Compound	Case	Functional	Remark	Segregation energy from the same sort of site in bulk CuAl2 (negative if bound) at the most stable site [eV]
(101) symmetric tilt grain boundary about the [010] axis in θ-CuAl2, with Cu replacing Al	1.08 solute atoms per nm²	DFT (PBEsol)	not checked against measurements; a lower structure of the clean boundary exists	-0.54